[DFT-r2SCAN] GaN (space group P63mc) doped with 1.2×10²¹ cm⁻³ Sn (2.78% of the N sublattice), periodic array of neutral dopants, at the undoped r2SCAN lattice, no spin-orbit coupling (remark: not checked against measurements): calculated mean energy of the third-lowest minority-spin impurity band in the gap (above the valence band edge) = 1.99 eV, calculated bottom of the third-lowest minority-spin impurity band in the gap (above the valence band edge) = 1.85 eV, calculated top of the third-lowest minority-spin impurity band in the gap (above the valence band edge) = 2.20 eV, filling of the third-lowest minority-spin impurity band in the gap = 14 %, share on Sn of the third-lowest minority-spin impurity band in the gap = 34 %, share on Sn's neighbors of the third-lowest minority-spin impurity band in the gap = 24 %
[LAK on r²SCAN geometries] 4H-SiC (P63mc) with a substitutional Cd concentration of 1.3×10²¹/cm³ (2.78% of Si lattice sites), periodic array of neutral dopants, site beside 4 C (hexagonal), at the undoped r2SCAN lattice, site symmetry 3m, no spin-orbit coupling (remark: not checked against measurements; another form is close in energy, and other methods may prefer it; the valence band edge is ill-defined): calculated mean energy of the third-lowest minority-spin impurity band in the gap (above the valence band edge) = 0.940 eV, calculated bottom of the third-lowest minority-spin impurity band in the gap (above the valence band edge) = 0.72 eV, calculated top of the third-lowest minority-spin impurity band in the gap (above the valence band edge) = 1.12 eV, filling of the third-lowest minority-spin impurity band in the gap = 0.0 %, share on Cd of the third-lowest minority-spin impurity band in the gap = 19 %, share on Cd's neighbors of the third-lowest minority-spin impurity band in the gap = 42 %